Calculated properties

## RuAl [Pm-3m], Al on Ru's site paired with one Ru vacancy
RPBE results
remark: not checked against measurements; uses lower magnetic states in which it wasn't relaxed
association energy (isolated defects minus complex) for Ru vacancy and Al on Ru's site: 0.16 eV